With DFT-r2SCAN, we obtain for Nb₂Be₁₇ in P6₃/mmc, #194 a computed bandgap of 0.0 eV. In the lab, Nb2Be17 (rhombohedral, R-3m) shows a band gap of 0 eV (a metal, no gap).